First-principles data

Compound; Space group; Case; Theory; EA [eV]
Rb2MgHF3; -; film with its surfaces parallel to the (100) planes, ~10 Å slab cut parallel to the {100} planes of the tetragonal parent structure; HSEsol; 0.68
Cs3Rb2CuSb2; R-3m; (11-20) facet, 12.5 Å thick layer; HISS; 1.60
ScInAl2N4; P3m1; (11-20) surface, 6.6 Å film; DFT-PBEsol; 3.32
W3MoS4Te4; Cm; two-dimensional (2D) nanosheet, 2 monolayers; r2SCAN+rVV10; 3.85
CsLaTe2; R3m; (11-20) facet, 9.3 Å thick layer; HISS; 2.25
KLiZnTe2; C2/m; (100) facet, 12.0 Å thick layer; optB86b-vdW; 2.86
RbKMgH4; I4mm; (100) facet, 6.1 Å thick layer; DFT (r2SCAN); 0.66
LiN3 (lithium azide); R-3m; (11-20) facet, 8.1 Å thick layer; hybrid DFT (HSE06); 1.68
scheelite-type SrZnF4; -; (001) facet, 8.7 Å thick layer; DFT (r2SCAN); 2.59
CdHgSSe; P3m1; (11-20) facet, 6.3 Å thick layer; DFT (r2SCAN); 4.17
RbY2TlS4; P-6m2; (11-20) facet, 6.0 Å thick layer; DFT-PBEsol; 2.42
BaCdOS; P6_3mc; (11-20) facet, 6.3 Å thick layer; DFT (r2SCAN); 2.33